Computed values

crystal, symmetry, system, method, result, experiment
La3GeTe2(010) surface, "Fddd, no. 70", -, r²SCAN, "E_ad (intact H2, r2SCAN) -0.15 eV", -
magnesium arsenide (Mg3As2), "I-42d, no. 122", -, r²SCAN+rVV10, ρ 3.13 g/cm3; cohesive energy per atom 3.06 eV atom⁻¹, "Mg3As2 (Mn2O3 type, Ia-3): density = 3.138 g/cm³ (X-ray)"
TaWB2, P21/m, (210) surface, r²SCAN, surface formation energy 2.65 J m⁻², -
indium rhenium nitride (InReN2), "I-42d, no. 122", -, r²SCAN, net spin moment 0.00 μB/atom, -
Mn3Co4Si, I4/mmm, -, r²SCAN, volume 11.2 Å³ per atom, -
K-Ca compound K2Ca7, "Cmcm, no. 63", -, r²SCAN+rVV10, ρ 1.32 g/cm3; E_hull (compound itself excluded from the hull) 31 meV atom⁻¹; cohesive energy per atom 1.90 eV atom⁻¹; DOS at the Fermi level 1.13 per eV per atom, -
Co-Pt compound Co5Pt4, "Cmcm, no. 63", -, r²SCAN, highest magnetic moment on any atom 2.16 Bohr magnetons; net magnetization 1.13 T; magnitude of the spin polarisation of the Fermi-level density of states 60 %; min(E_non-FM) − E_FM 31 meV per magnetic atom, -
Hf3Ir2CuInSb2, "Imm2, no. 44", -, GGA-PBEsol, compression modulus 145 GPa, -
Co5Zn2GaSi2, P4mm, -, r²SCAN, volume 11.1 Å³ per atom, -
actinium gallium nitride (Ac2GaN3), "Pnma, no. 62", -, r²SCAN+rVV10, net spin moment 0.00 μB/atom, -
Zr3Ir3SiB2(20-21) surface, "P-62m, no. 189", -, r²SCAN, workfunction 4.19 eV, -
ThCr2Si2-type SmCo2P2, -, -, r²SCAN, ρ 7.69 g/cm3; E_hull (compound itself excluded from the hull) -16 meV atom⁻¹; DOS at the Fermi level 0.32 per eV per atom, -